First-principles data

Crystal  Space group  System  Functional  Remark  Result  experimental value
Ta2HfSi6  C222  (0 0 1) surface, 13.3 Å slab  DFT-LDA  -  electronic DOS in a window of about ±0.2 eV centered on the Fermi energy 0.513 states/eV per atom  -
Sn4S3Se2Te3  Pm  chlorine substituting for selenium (site 1 of 2), site fraction 1/4  r2SCAN meta-GGA  -  electronic DOS in a window of about ±0.4 eV centered on the Fermi energy 0.222 states/eV per atom  -
Ga3In5Se5S3  P1  neutral selenium-on-indium antisite defect (site 5 of 5), vs. pure elements, 32 atoms/cell  PET-OMat-S+D3(BJ) (machine-learned potential)  -  E_f 2.10 eV  -
SnSSe  C2/m  atomically thin sheet, number of layers: 1  PBEsol+D3(BJ)  -  VBM depth below vacuum 6.17 eV  -
ScGaAl2N4  Pm  Cd substituting for Al (site 2 of 2), 1 in 8  mBJ  -  computed width of the largest electronic gap close to EF 3.191 eV; computed HOMO-LUMO energy gap ΔEHL 0.368 eV  -
Al2GaInN4  Pm  -  DFT (PBE)  -  density 5.032 g/cm3; ⟨dNN⟩ 1.936 angstrom; lattice constant a 5.266 angstrom; length of lattice vector b 3.246 angstrom; unit-cell parameter c 5.687 angstrom; lattice parameter β (conventional cell) 90.18 deg  -
WSeTe  P6_3mc  atomically thin sheet, 3-layer-thick film  PET-OMAD-S+D3(BJ) (machine-learned potential)  -  cleavage energy Ecl 1.07 J m-2  -
MoW2N3  P-6m2  neutral boron at an interstitial site, (0001)-oriented, in-plane biaxial strain of +2%, supercell size 24 atoms  DFT (PBE)  -  electronic DOS in a window of about ±0.4 eV centered on the Fermi energy 0.393 states/eV per atom  -
CuAu4  R-3m  (10-11) surface, 5.0 Å slab  SevenNet-l3i5 (machine-learned potential)  -  E_surf 0.91 J m-2  Cu0.2Au0.8 (alloy): mean surface energy 1.14 J/m² (1123 K)
Sn3ZrSe8  P-3m1  atomically thin sheet, number of layers: 1  optB88-vdW  -  CBM depth below vacuum 6.18 eV  -
Mo2WC3  P-6m2  chromium substituting for molybdenum, site fraction 1/8  DFT (PBEsol)  -  substitution energy 0.67 eV  -
NbTaHfC3  Imm2  -  r2SCAN meta-GGA  -  cell volume per atom 11.6 A^3/atom  -
AlNaK2As2  Ibam  (0 1 0) surface, 7.6 Å slab  HSE06@PBE  -  computed band-gap energy 1.17 eV  -
NiClBr  R3m  atomically thin sheet, number of layers: 1  PBE+D3(BJ)  -  ⟨dNN⟩ 2.447 angstrom; vertical distance between the top and bottom atoms 2.732 angstrom; lattice constant a 3.550 angstrom  -
FeMnP2  Pmn2_1  -  r2SCAN meta-GGA  -  electronic DOS in a window of about ±0.2 eV centered on the Fermi energy 0.608 states/eV per atom; spin polarization P close to the Fermi level -55.10 %; maximum local spin moment 1.123 Bohr magnetons  -
In2CS  P3m1  (11-20) surface, 3.8 Å film  DFT (PBEsol)  -  VBM depth below vacuum 5.17 eV  -
ordered Sn0.5Si0.5C  P3m1  germanium substituting for silicon (site 1 of 3), site fraction 1/9  DFT (PBEsol)  -  substitution energy 0.86 eV  -
ZrSSe  -  atomically thin sheet  DFT (PBE)  -  VBM depth below vacuum 5.79 eV  -
ordered ZrS1.5Se0.5  P-3m1  neutral sulfur monovacancy (site 2 of 3), 36-atom simulation cell  DFT (PBE)  doubtful: the moment doesn't fit the electron count, so bands are partly filled on this k-mesh  computed HOMO-LUMO energy gap ΔEHL 0.000 eV  -
Ga4N2PAs  P3m1  -  DFT (PBE)  -  lattice constant a 3.594 angstrom; unit-cell parameter c 11.92 angstrom  -
sudburyite (PdSb)  P63/mmc  (10-10) surface, 10.6 Å film  DFT (PBEsol)  -  E_surf 0.85 J m-2  -
BeGeAs2  R3m  Si substituting for Ge, 1 in 7  DFT-LDA  -  electronic DOS in a window of about ±0.4 eV centered on the Fermi energy 0.075 states/eV per atom  -
Sn3HfS4Se4  -  atomically thin sheet  DFT (PBEsol)  -  electron effective mass m* 0.36 mₑ  -
Ag  Fm-3m  (110) surface, 7.2 Å film  rev-vdW-DF2  doubtful: it includes the strain energy of another functional's geometry  E_surf 1.17 J m-2  Ag (Fm-3m): mean surface energy 1.14 J/m²